ordered Hf0.125Zr0.875N (C2/m), under biaxial strain of -2.25% in the (001) plane; DFT (PBE); density of states within about 0.4 eV of the Fermi level: 0.298 states/eV per atom
GeBrI (P3m1); PBE0@PBE; calculated smallest direct gap: 3.519 eV
ScBa2NbO6 (P4/mmm), under biaxial strain of -1.6% in the (001) plane; DFT (r2SCAN); strain normal to the (001) plane: 1.052 %
CrTaS4 (P-6m2), in the CrTaSe4 lattice; DFT (PBE); density of states within about 0.2 eV of the Fermi level: 0.658 states/eV per atom; spin polarisation near the Fermi level: 42.31 %; largest spin moment on one atom: 2.580 μB
EuAl2Si2 (P-3m1), in the CaAl2Si2 lattice; DFT (PBEsol) (remark: doubtful); density of states within about 0.2 eV of the Fermi level: 0.633 states/eV per atom; spin polarisation near the Fermi level: 75.32 %
barium fluorohydride (F-43m); DFT (PBEsol); shear modulus (Hill average): 23.44 GPa; Young's modulus (Hill average): 60.03 GPa; elastic constant C11: 73.10 GPa; elastic constant C12: 31.80 GPa; elastic constant C44: 25.51 GPa
Ga3Al3As5Sb (P3m1); GFN1-xTB (tight binding); volume: 23.5 Å³/atom
W7Ta (C2/m); SevenNet-0 (machine-learned potential); volume: 16.4 Å³/atom
ZrGe3O8 (P2/c), P2/c order with 50% unlike pairs; r2SCAN0; calculated band gap: 5.50 eV
MoSb (P6_3/mmc); DFT (PBEsol); density: 8.675 g/cm³; mean distance to the nearest neighbour: 2.702 Å; lattice constant a: 4.302 Å; lattice constant c: 5.199 Å; mean distance from the Mo site to its 8 nearest neighbours: 2.753 Å
α-Ti (P63/mmc); DFT (LDA); density of states within about 0.2 eV of the Fermi level: 1.061 states/eV per atom; mean Fermi velocity: 2.743 10⁵ m/s; energy relative to the bcc structure: -89.63 meV/atom
ordered Ga1.5Al0.5O3 (Cm), uniaxial [010] strain of -1%; GFN1-xTB (tight binding); volume: 11.0 Å³/atom